{"compound": "a-InZnO (In:Zn = 1:2)", "system": "H atom (neighbours Zn at 1.70 Å (which has 4 O), In at 1.96 Å (4 O); nearest O at 2.17 and 2.39 Å) at interstitial H (charge 0; as H on metal; nearest metals Zn at 1.7 Å, In at 2.0 Å, Zn at 2.3 Å, In at 2.8 Å and In at 2.9 Å)", "method": "LAK on r2SCAN geometries", "remark": "a learned potential made the glass; the structure isn't a minimum in HSE06; this form is never the stable one in HSE06", "s contribution to the local spin moment in the PAW sphere [electrons]": 0.144}
{"compound": "the reaction RuCl(CO)2* → Ru(CO)2* + Cl* on Al-terminated RuAl(100)", "method": "harmonic transition-state theory on optB88-vdW//rev-vdW-DF2", "remark": "the same calculation in rev-vdW-DF2 missed its lab check on barriers", "log10 of the forward rate coefficient in s⁻¹ at 200 °C": 10.8, "log10 of the forward rate coefficient in s⁻¹ at 300 °C": 11.1, "log10 of the forward rate coefficient in s⁻¹ at 400 °C": 11.4, "common logarithm of the rate constant of the back reaction in s⁻¹ per site, at 300 °C and unit coverages": 7.2}
{"compound": "single Ru adatom on Cu(100) with Zn in a quarter of its top layer", "method": "r2SCAN+rVV10", "remark": "not checked against measurements; the added element's arrangement is assumed", "adatom migration barrier for hopping in the most favourable direction [eV]": 0.879, "adatom–surface atom exchange barrier, Eex [eV]": 0.748}
{"compound": "gaseous ZrOI⁻", "system": "anion of: iodooxozirconium", "method": "ωB97M-V//ωB97X-D3(BJ)", "remark": "spin-contaminated", "ground-state 2S + 1 value": 1}
{"compound": "substrate-free HfO2 film 2 cation layers thick, cut parallel to the (001) plane of the tetragonal P42/nmc crystal", "system": "indexed on a 3.6 × 3.6 × 5.2 Å cell, bare, held to its symmetry", "method": "HSE06 on r2SCAN+rVV10 geometries", "remark": "not checked against measurements; keeps its phase only while its symmetry is held; the k-mesh can miss a band edge", "energy from the valence band maximum to the vacuum level (average of both surfaces) [eV]": 8.44, "electron affinity averaged over both surfaces [eV]": 2.79, "computed bandgap (counting any surface states) [eV]": 5.64}
{"compound": "Mo(110) (clean surface)", "system": "reaction Mo(cht)(CO)3 → Mo(cht)(CO)2* + CO* (Mo(cht)(CO)3 = tricarbonyl(cycloheptatriene)molybdenum) at a full inhibitor layer of aniline (bound by aniline → C6H6N* + ½ H2; 2.6 per nm²), less one molecule per cell,, 1.54 nm² cell, gas at 10 Pa", "method": "transition-state theory on rev-vdW-DF2//r2SCAN+rVV10", "remark": "not checked against measurements; a spectator ligand has slipped on or left its metal; an unconfirmed saddle; with estimated vibrations", "activation energy of the reaction from the adsorbed state, from the local Arrhenius slope at 250 °C [eV]": 1.15, "log10 of the rate constant from the adsorbed state in s⁻¹ at 250 °C": 2.0, "log10 of the rate constant of the reverse reaction in s⁻¹ at 250 °C": 11.8, "log₁₀ of the forward reaction rate per surface site (s⁻¹) at 250 °C, back reaction ignored": 2.0}
{"compound": "Al3Ta intermetallic", "space_group": "I4/mmm", "system": "0.2 at.% excess Ta, D022 structure", "method": "PBEsol + transition-state theory with r2SCAN vibrations", "remark": "the same calculation in r2SCAN missed its lab check on diffusion in compounds; a lower path may exist", "activation energy for net-transport (non-tracer) diffusion of Ta along the c axis at 300 °C [eV]": 2.77, "log10 of the mass-transport (non-tracer) diffusion coefficient of Ta along the c axis in cm²/s at 100 °C": -41.3, "log10 of the mass-transport (non-tracer) diffusion coefficient of Ta along the c axis in cm²/s at 300 °C": -28.2, "log10 of the mass-transport (non-tracer) diffusion coefficient of Ta along the c axis in cm²/s at 400 °C": -24.6}
{"compound": "ZnInGaO4 (zinc indium gallium oxide)", "space_group": "R3m", "system": "vanadium substitutional on Zn, ordered model, charge +3, no free-carrier scattering, 1e20 defects/cm³, averaged over directions", "method": "HSE06 (partly with r2SCAN force constants) + T-matrix and Boltzmann transport", "remark": "the same calculation in r2SCAN missed its lab check on dopants that give free carriers; the defect's scattering is probably a little low; the real, disordered material conducts heat much less well", "lattice thermal conductivity (T = 300 K, boundary mean free path Λb = 20 nm) [W m-1 K-1]": 4.57, "lattice thermal conductivity (T = 300 K, boundary mean free path Λb = 100 nm) [W m-1 K-1]": 7.20, "lattice thermal conductivity (T = 300 K, boundary mean free path Λb = 1000 nm) [W m-1 K-1]": 11.6}